Rh2P (Fm-3m) by r²SCAN → high-energy cut-off of the phonon spectrum 52 meV
SrZrSe3 (Pnma) by r2SCAN+rVV10 → shortest Zr–Se distance 2.58 Å, shortest Sr–Se distance 3.18 Å